compound & system & theory & remark & result \\
\hline
amorphous In-Ga-Zn oxide (In:Ga:Zn = 5:1:3) & O atom (bonded to 1 In, 1 Ga and 2 Zn; 2.88 Å from the defect) at interstitial H (charge -1; as H on metal; nearest metals In at 1.8 Å, In at 2.0 Å, Zn at 2.5 Å, Zn at 2.7 Å and In at 2.9 Å) & HSE06 on r²SCAN geometries & such values missed their lab check; a learned potential made the glass; usually not the lowest form at this charge & NQCC C_Q for ¹⁷O -1.52 MHz \\
amorphous indium-gallium oxide (1:1 In:Ga) & O atom (neighbours Ga at 1.96 Å (which has 5 O), In at 2.11 Å (6 O), In at 2.19 Å (6 O), In at 2.27 Å (5 O); 2.09 Å from the defect) at an O vacancy (charge 0; the missing O was bonded to 2 In and 2 Ga; nearest metals Ga at 1.3 Å, In at 1.9 Å, In at 2.2 Å, Ga at 2.6 Å and Ga at 3.6 Å) & DFT-r2SCAN & such values missed their lab check; a learned potential made the glass; the sign means little, as η is near 1 & NQCC C_Q for ¹⁷O -3.08 MHz; electric field gradient asymmetry parameter 0.90 \\
amorphous gallium-zinc oxide (1:2 Ga:Zn) & O atom (bonded to 2 Ga and 2 Zn; 3.15 Å from the defect) at an O vacancy (charge 0; the missing O was bonded to 2 Ga and 1 Zn; nearest metals Zn at 1.5 Å, Ga at 1.9 Å, Ga at 2.4 Å, Zn at 3.2 Å and Zn at 3.4 Å) & LAK on r²SCAN geometries & such values missed their lab check; a learned potential made the glass & NQCC C_Q for ¹⁷O 2.07 MHz \\
amorphous indium-gallium oxide (2:1 In:Ga) & O atom (bonded to 3 In and 1 Ga; 3.99 Å from the defect) (the higher in coupling of 2 such) at interstitial H (charge -1; as H on metal; nearest metals Ga at 1.6 Å, In at 2.5 Å, In at 2.8 Å, In at 3.0 Å and Ga at 3.2 Å) & HSE06 on r²SCAN geometries & such values missed their lab check; a learned potential made the glass; usually not the lowest form at this charge & NQCC C_Q for ¹⁷O 3.42 MHz \\
amorphous InGaZnO_x (In/Ga/Zn molar ratio 2/1/2) & O atom (bonded to 2 Ga and 1 Zn; 2.75 Å from the defect) at an O vacancy holding one H (charge +1; as H on metal; the missing O was bonded to 1 In, 1 Ga and 1 Zn; nearest metals Ga at 1.7 Å, In at 2.3 Å, Zn at 2.4 Å, In at 3.3 Å and Zn at 3.3 Å) & LAK on r²SCAN geometries & such values missed their lab check; a learned potential made the glass & NQCC C_Q for ¹⁷O 4.28 MHz \\
amorphous indium-zinc oxide (2:1 In:Zn) & O atom (bonded to 2 In and 1 Zn; 3.14 Å from the defect) at an O vacancy (charge +2; the missing O was bonded to 3 In; nearest metals In at 2.4 Å, In at 2.5 Å, Zn at 2.8 Å, In at 3.2 Å and In at 3.4 Å) & LAK on r²SCAN geometries & such values missed their lab check; a learned potential made the glass & NQCC C_Q for ¹⁷O 3.59 MHz \\
amorphous gallium-zinc oxide (1:5 Ga:Zn) & O atom (bonded to 4 Zn; 3.20 Å from the defect) at an O vacancy holding one H (charge +1; as H on metal; the missing O was bonded to 4 Zn; nearest metals Zn at 1.6 Å, Zn at 2.0 Å, Zn at 2.1 Å, Zn at 2.9 Å and Zn at 3.5 Å) & DFT-r2SCAN & such values missed their lab check; a learned potential made the glass & NQCC C_Q for ¹⁷O 1.31 MHz; electric field gradient asymmetry parameter 0.54 \\
amorphous InGaZnO_x (In/Ga/Zn molar ratio 3/2/1) & O atom (bonded to 3 In and 1 Ga; 3.88 Å from the defect) at interstitial H (charge +1; as a hydroxyl; nearest metals Zn at 2.3 Å, In at 2.4 Å, In at 2.6 Å, In at 2.7 Å and In at 3.5 Å) & LAK on r²SCAN geometries & such values missed their lab check; a learned potential made the glass & NQCC C_Q for ¹⁷O 3.24 MHz \\
amorphous indium-zinc oxide (5:1 In:Zn) & O atom (neighbours In at 2.07 Å (which has 5 O), In at 2.14 Å (5 O), In at 2.17 Å (6 O), In at 2.64 Å (6 O); 2.57 Å from the defect) at an O vacancy with one H 2.8 Å away (charge -1; as H on metal; the missing O was bonded to 3 In; the metals nearest to the vacant site are In at 1.5 Å, In at 1.9 Å, In at 2.3 Å, In at 2.8 Å and In at 3.4 Å) & HSE06 on r²SCAN geometries & such values missed their lab check; a learned potential made the glass; metals trap two of the electrons, and in HSE06 such forms are almost never as stable as charge +1 & NQCC C_Q for ¹⁷O 4.63 MHz; electric field gradient asymmetry parameter 0.83 \\
amorphous InGaZnO_x (In/Ga/Zn molar ratio 1/3/6) & O atom (bonded to 1 In and 3 Zn; 2.57 Å from the defect) at an O vacancy holding one H (charge -1; as H on metal; the missing O was bonded to 1 In, 1 Ga and 2 Zn; nearest metals Zn at 1.5 Å, Ga at 1.7 Å, Zn at 2.0 Å, In at 2.6 Å and Ga at 3.5 Å) & LAK on r²SCAN geometries & such values missed their lab check; a learned potential made the glass; metals trap two of the electrons, and in HSE06 such forms are almost never as stable as charge +1 & NQCC C_Q for ¹⁷O -1.75 MHz \\
InGaZnO$_{4}$ quenched into the amorphous state at 3 K ps⁻¹ & O atom (bonded to 3 Ga; to 2 Ga and 1 Zn without the defect; 1.46 Å from the defect) at an O vacancy (charge +2; the missing O was bonded to 3 Ga; nearest metals Ga at 1.6 Å, Ga at 2.1 Å, Ga at 2.7 Å, Ga at 2.7 Å and In at 3.2 Å) & LAK on r²SCAN geometries & such values missed their lab check; a learned potential made the glass; includes a lasting rearrangement of the glass & NQCC C_Q for ¹⁷O 4.98 MHz \\
amorphous Ga-Zn oxide (Ga:Zn = 5:1) & O atom (bonded to 3 Ga at 1.83 to 1.93 Å) (the lower in coupling of 2 such), defect-free, quenched sample 8 & DFT-r2SCAN & such values missed their lab check; a learned potential made the glass & NQCC C_Q for ¹⁷O 5.42 MHz; electric field gradient asymmetry parameter 0.72 \\
amorphous indium-zinc oxide (1:5 In:Zn) & O atom (bonded to 4 Zn; 3.99 Å from the defect) at an O vacancy (charge 0; the missing O was bonded to 1 In and 3 Zn; nearest metals Zn at 1.7 Å, In at 1.8 Å, Zn at 2.1 Å, Zn at 2.2 Å and Zn at 3.2 Å) & HSE06 on r²SCAN geometries & such values missed their lab check; a learned potential made the glass; includes a lasting rearrangement of the glass & NQCC C_Q for ¹⁷O 2.45 MHz \\
amorphous InGaZnO_x (In/Ga/Zn molar ratio 1/4/1) & O atom (bonded to 1 In, 1 Ga and 1 Zn; 3.69 Å from the defect) at interstitial H (charge +1; as a hydroxyl; nearest metals Ga at 2.4 Å, In at 2.8 Å, Ga at 2.8 Å, Ga at 3.0 Å and In at 3.1 Å) & LAK on r²SCAN geometries & such values missed their lab check; a learned potential made the glass & NQCC C_Q for ¹⁷O 5.69 MHz \\
amorphous InGaZnO_x (In/Ga/Zn molar ratio 2/3/1) & O atom (bonded to 2 In and 1 Ga; 2.60 Å from the defect) at an O vacancy holding one H (charge -1; as H on metal; the missing O was bonded to 1 In and 2 Ga; nearest metals In at 1.8 Å, Ga at 1.8 Å, Ga at 2.4 Å, Zn at 2.8 Å and In at 2.9 Å) & HSE06 on r²SCAN geometries & such values missed their lab check; a learned potential made the glass; metals trap two of the electrons, and in HSE06 such forms are almost never as stable as charge +1 & NQCC C_Q for ¹⁷O 5.34 MHz \\
amorphous InGaZnO_x (In/Ga/Zn molar ratio 1/2/1) & O atom (bonded to 1 In and 2 Ga at 1.85 to 2.13 Å), pristine structure from quench run 7 & HSE06 on r²SCAN geometries & such values missed their lab check; a learned potential made the glass & NQCC C_Q for ¹⁷O 4.64 MHz \\